a-In–Ga–Zn–O with cation ratio In:Ga:Zn = 2:3:1, In atom (bonded to 5 O; 3.77 Å from the defect) (the higher in shift of 2 such) at interstitial H (charge -1; as H on metal; nearest metals Ga at 1.6 Å, In at 2.0 Å, Zn at 3.0 Å, Ga at 3.1 Å and In at 3.5 Å) by DFT-r2SCAN (remark: not checked against measurements; a learned potential made the glass; usually not the lowest form at this charge; includes a lasting rearrangement of the glass; without the cell's charged background, about 0.2 eV higher per unit of positive charge; with the core hole its sign may differ) => initial-state indium 1s core-electron binding energy minus its mean value in the film without defects 0.04 eV, ΔE$_B$(In 1s, initial state) with respect to the same site in the defect-free cell -0.20 eV
gas-phase ligand exchange RhCl3 + Si(CH3)3(N(CH3)2) → Rh(N(CH3)2)Cl2 + SiCl(CH3)3 by ωB97X-D3(BJ) (remark: a ground state's spin is unsure) => r(Rh–N) for the bond formed in the first product 1.86 angstrom, first-product Mayer bond order for the newly created Rh–N bond 1.03, Hirshfeld atomic charge of rhodium in product 1 0.41 e
siloxane-terminated α-quartz SiO$_2$(0001), bare, etch step (*O)2SiF2 + HF(g) + NH3(g) → (*O)SiF3 + *OH + NH3(g) (HF breaking the Si-O back bond, with NH3 as the proton's relay; once the site has reacted with 2 HF), 1.44 nm² slab model by HSE06-D3(BJ)//r²SCAN+rVV10 (remark: not checked against measurements; a better way to the gas may need less) => desorption energy of the gas-phase product 0.80 eV
hydroxylated monoclinic HfO2(-111), with 2.3 terminal OH and 2.3 bridging OH per nm², reaction O-H* + Cu(acac)2 → O-Cu(acac)* + Hacac (first ligand exchange), 1.31 nm² cell by HSE06-D3(BJ)//r²SCAN+rVV10 (remark: not checked against measurements) => E$_{ads}$ of the unreacted molecule (negative = bound) -2.60 eV, overall reaction energy, from separated reactants to separated products -0.57 eV, reaction energy from separated reactants to separated products, best site found -0.87 eV, pre-desorption reaction energy, from separated reactants to adsorbed products -1.50 eV, desorption energy of the gaseous product 0.93 eV